Computed values

HSE predicts that the (010) surface of ZnMoO4 [P2/c] (ending in 2 O over Zn, from the bulk band edges) has an ionization energy of 8.0 eV.